Simulation summary

When Au4GaSn (Cmc21) is calculated with r²SCAN, the field gradient Vzz (Ga) is -3.50 ×10²¹ V/m², the field gradient's asymmetry (Ga) is 0.47, the quadrupole coupling size (Ga) is 14.5 MHz, the highest NQR line (Ga) is 7.49 MHz, the field gradient Vzz (Sn) is -8.16 ×10²¹ V/m² and the field gradient's asymmetry (Sn) is 0.31.
We ran r²SCAN on Rh2AgSi (P4/mmm) and found that its field gradient Vzz (Rh) is 0.92 ×10²¹ V/m², its field gradient's asymmetry (Rh) is 0.00, its field gradient Vzz (Ag) is 2.98 ×10²¹ V/m², its field gradient's asymmetry (Ag) is 0.00, its field gradient Vzz (Si) is -1.80 ×10²¹ V/m² and its field gradient's asymmetry (Si) is 0.00.
When Na2ThBr6 (Pnnm) is calculated with r2SCAN+rVV10, the field gradient Vzz (Na) is -0.12 ×10²¹ V/m², the field gradient's asymmetry (Na) is 0.47, the quadrupole coupling size (Na) is 0.302 MHz, the highest NQR line (Na) is 0.157 MHz, the field gradient Vzz (Th) is -5.87 ×10²¹ V/m² and the field gradient's asymmetry (Th) is 0.61.
When C7H8FNO2S (P21/c) is calculated with r2SCAN+rVV10, the field gradient Vzz (N) is -10.0 ×10²¹ V/m², the field gradient's asymmetry (N) is 0.33, the quadrupole coupling size (N) is 4.96 MHz, the highest NQR line (N) is 4.13 MHz, the field gradient Vzz (S) is 4.19 ×10²¹ V/m² and the field gradient's asymmetry (S) is 0.60.
We ran r2SCAN+U on Zn3MnO4 (Pmn21) and found that its field gradient Vzz (Mn) is 0.65 ×10²¹ V/m², its field gradient's asymmetry (Mn) is 0.35, its quadrupole coupling size (Mn) is 5.15 MHz and its highest NQR line (Mn) is 1.51 MHz.
We ran r2SCAN+rVV10 on FrBaTaS4 (P21/m) and found that its field gradient Vzz (Ta) is -10.9 ×10²¹ V/m², its field gradient's asymmetry (Ta) is 0.42, its quadrupole coupling size (Ta) is 833 MHz and its highest NQR line (Ta) is 175 MHz.
We ran r²SCAN on LaPt3P (P4mm) and found that its field gradient Vzz (La) is 0.45 ×10²¹ V/m², its field gradient's asymmetry (La) is 0.00, its quadrupole coupling size (La) is 2.23 MHz, its highest NQR line (La) is 0.479 MHz, its field gradient Vzz (P) is -0.18 ×10²¹ V/m² and its field gradient's asymmetry (P) is 0.00.
We ran r²SCAN on MgAu8Zn2 (C2/m) and found that its field gradient Vzz (Mg) is -0.66 ×10²¹ V/m², its field gradient's asymmetry (Mg) is 0.49, its quadrupole coupling size (Mg) is 3.19 MHz, its highest NQR line (Mg) is 0.917 MHz, its field gradient Vzz (Zn) is 2.29 ×10²¹ V/m² and its field gradient's asymmetry (Zn) is 0.68.
When AcNiSbH (P3m1) is calculated with r²SCAN, the field gradient Vzz (Sb) is -1.41 ×10²¹ V/m², the field gradient's asymmetry (Sb) is 0.00, the quadrupole coupling size (Sb) is 18.6 MHz, the highest NQR line (Sb) is 5.57 MHz, the field gradient Vzz (H) is 0.55 ×10²¹ V/m² and the field gradient's asymmetry (H) is 0.00.
When Y2Ni2In (P4/mbm) is calculated with r²SCAN, the field gradient Vzz (Y) is 4.07 ×10²¹ V/m², the field gradient's asymmetry (Y) is 0.02, the field gradient Vzz (Ni) is 6.50 ×10²¹ V/m², the field gradient's asymmetry (Ni) is 0.07, the quadrupole coupling size (Ni) is 25.5 MHz and the highest NQR line (Ni) is 12.7 MHz.
We ran r²SCAN on Ca2ScTcO6 (P21/c) and found that its field gradient Vzz (Ca) is -2.07 ×10²¹ V/m², its field gradient's asymmetry (Ca) is 0.11, its quadrupole coupling size (Ca) is 2.04 MHz, its highest NQR line (Ca) is 0.436 MHz, its field gradient Vzz (Sc) is -1.34 ×10²¹ V/m² and its field gradient's asymmetry (Sc) is 0.88.
We ran r²SCAN on RaMgF4 (Cmc21) and found that its field gradient Vzz (Ra) is 15.8 ×10²¹ V/m², its field gradient's asymmetry (Ra) is 0.03, its field gradient Vzz (Mg) is 1.86 ×10²¹ V/m², its field gradient's asymmetry (Mg) is 0.28, its quadrupole coupling size (Mg) is 8.95 MHz and its highest NQR line (Mg) is 2.65 MHz.
We ran r2SCAN+rVV10 on C6H12PN3 (R3m) and found that its field gradient Vzz (P) is -10.4 ×10²¹ V/m², its field gradient's asymmetry (P) is 0.00, its field gradient Vzz (N) is -10.3 ×10²¹ V/m², its field gradient's asymmetry (N) is 0.08, its quadrupole coupling size (N) is 5.09 MHz and its highest NQR line (N) is 3.92 MHz.
We ran r²SCAN on SrMg2AuGa (I4mm) and found that its field gradient Vzz (Sr) is 4.33 ×10²¹ V/m², its field gradient's asymmetry (Sr) is 0.00, its quadrupole coupling size (Sr) is 31.9 MHz, its highest NQR line (Sr) is 5.32 MHz, its field gradient Vzz (Mg) is 0.24 ×10²¹ V/m² and its field gradient's asymmetry (Mg) is 0.04.
When KRu2O6 (P-31m) is calculated with r²SCAN, the field gradient Vzz (K) is -1.20 ×10²¹ V/m², the field gradient's asymmetry (K) is 0.06, the quadrupole coupling size (K) is 1.75 MHz, the highest NQR line (K) is 0.876 MHz, the field gradient Vzz (Ru) is -1.58 ×10²¹ V/m² and the field gradient's asymmetry (Ru) is 0.33.
We ran r2SCAN+rVV10 on Cs2TlCa2Cl7 (I4/mmm) and found that its field gradient Vzz (Cs) is -2.90 ×10²¹ V/m², its field gradient's asymmetry (Cs) is 0.00, its quadrupole coupling size (Cs) is 0.241 MHz, its highest NQR line (Cs) is 0.052 MHz, its field gradient Vzz (Tl) is 0.39 ×10²¹ V/m² and its field gradient's asymmetry (Tl) is 0.00.
We ran r²SCAN on FrCaAlF6 (Imma) and found that its field gradient Vzz (Al) is 1.61 ×10²¹ V/m², its field gradient's asymmetry (Al) is 0.04, its quadrupole coupling size (Al) is 5.71 MHz and its highest NQR line (Al) is 1.71 MHz.
We ran r2SCAN+rVV10 on Tl4OIF (P21/m) and found that its field gradient Vzz (O) is -1.67 ×10²¹ V/m², its field gradient's asymmetry (O) is 0.22, its quadrupole coupling size (O) is 1.03 MHz, its highest NQR line (O) is 0.307 MHz, its field gradient Vzz (I) is -9.12 ×10²¹ V/m² and its field gradient's asymmetry (I) is 0.21.
We ran r2SCAN+U+rVV10 on Rb3Mn2Br2Cl5 (I4/mmm) and found that its field gradient Vzz (Mn) is -0.45 ×10²¹ V/m², its field gradient's asymmetry (Mn) is 0.00, its quadrupole coupling size (Mn) is 3.56 MHz, its highest NQR line (Mn) is 1.07 MHz, its field gradient Vzz (Br) is 11.5 ×10²¹ V/m² and its field gradient's asymmetry (Br) is 0.00.
When Ti4Pd5Zn (P4/mmm) is calculated with r²SCAN, the field gradient Vzz (Zn) is -0.80 ×10²¹ V/m², the field gradient's asymmetry (Zn) is 0.00, the quadrupole coupling size (Zn) is 2.37 MHz and the highest NQR line (Zn) is 0.712 MHz.
We ran r²SCAN on SrBiO2F (P21/m) and found that its field gradient Vzz (Sr) is 6.30 ×10²¹ V/m², its field gradient's asymmetry (Sr) is 0.09, its quadrupole coupling size (Sr) is 46.4 MHz, its highest NQR line (Sr) is 7.73 MHz, its field gradient Vzz (Bi) is -60.2 ×10²¹ V/m² and its field gradient's asymmetry (Bi) is 0.50.
When Ta2Ni3Rh3 (Pmmm) is calculated with r²SCAN, the field gradient Vzz (Ta) is 1.72 ×10²¹ V/m², the field gradient's asymmetry (Ta) is 0.62, the quadrupole coupling size (Ta) is 132 MHz and the highest NQR line (Ta) is 27.0 MHz.
When Ba2PdGe3 (Fmmm) is calculated with r²SCAN, the field gradient Vzz (Pd) is 13.1 ×10²¹ V/m², the field gradient's asymmetry (Pd) is 0.02, the quadrupole coupling size (Pd) is 210 MHz and the highest NQR line (Pd) is 62.9 MHz.
We ran r²SCAN on Sc4RhAg2In (R-3m) and found that its field gradient Vzz (Rh) is 5.65 ×10²¹ V/m², its field gradient's asymmetry (Rh) is 0.00, its field gradient Vzz (Ag) is -0.31 ×10²¹ V/m², its field gradient's asymmetry (Ag) is 0.00, its field gradient Vzz (In) is -4.74 ×10²¹ V/m² and its field gradient's asymmetry (In) is 0.00.
When C6H12N2O6P2Zn2 (P21/c) is calculated with r2SCAN+rVV10, the field gradient Vzz (N) is -7.44 ×10²¹ V/m², the field gradient's asymmetry (N) is 0.13, the quadrupole coupling size (N) is 3.68 MHz, the highest NQR line (N) is 2.87 MHz, the field gradient Vzz (Zn) is 5.07 ×10²¹ V/m² and the field gradient's asymmetry (Zn) is 0.69.
We ran r²SCAN on Y3Al (P63/mmc) and found that its field gradient Vzz (Y) is 1.07 ×10²¹ V/m², its field gradient's asymmetry (Y) is 0.41 and its field gradient Vzz (Al) is -0.01 ×10²¹ V/m².
We ran r²SCAN on Ba2EuB6O12 (R-3) and found that its field gradient Vzz (Ba) is 10.4 ×10²¹ V/m², its field gradient's asymmetry (Ba) is 0.00, its quadrupole coupling size (Ba) is 59.2 MHz, its highest NQR line (Ba) is 29.6 MHz, its field gradient Vzz (Eu) is -17.8 ×10²¹ V/m² and its field gradient's asymmetry (Eu) is 0.00.
We ran r²SCAN on CaPd6Sb4 (P-6m2) and found that its field gradient Vzz (Ca) is -1.15 ×10²¹ V/m², its field gradient's asymmetry (Ca) is 0.00, its quadrupole coupling size (Ca) is 1.14 MHz and its highest NQR line (Ca) is 0.244 MHz.
When FeCo3 (Imma) is calculated with r²SCAN, the field gradient Vzz (Fe) is 0.83 ×10²¹ V/m² and the field gradient's asymmetry (Fe) is 0.13.
We ran r²SCAN on Zr6NiC4 (Cmcm) and found that its field gradient Vzz (Ni) is -7.47 ×10²¹ V/m², its field gradient's asymmetry (Ni) is 0.11, its quadrupole coupling size (Ni) is 29.2 MHz and its highest NQR line (Ni) is 14.7 MHz.
We ran r²SCAN on Zn2CrN3 (Cmc21) and found that its field gradient Vzz (Zn) is -1.64 ×10²¹ V/m², its field gradient's asymmetry (Zn) is 0.34, its quadrupole coupling size (Zn) is 4.83 MHz, its highest NQR line (Zn) is 1.42 MHz, its field gradient Vzz (Cr) is -3.75 ×10²¹ V/m² and its field gradient's asymmetry (Cr) is 0.08.
We ran r2SCAN+rVV10 on NaYMgCl6 (P-31c) and found that its field gradient Vzz (Na) is 0.00 ×10²¹ V/m², its field gradient Vzz (Y) is 2.12 ×10²¹ V/m², its field gradient's asymmetry (Y) is 0.00, its field gradient Vzz (Mg) is -0.018 ×10²¹ V/m², its field gradient's asymmetry (Mg) is 0.00 and its quadrupole coupling size (Mg) is 0.085 MHz.